Computed values

O-decorated Σ5(001) twist GB in fcc-Rh, solute coverage 1.38 atoms/nm²; DFT (PBEsol) (remark: the same calculation in r2SCAN missed its lab check); min. E_seg, E(most stable segregation site) − E(most stable site in bulk Rh): -1.14 eV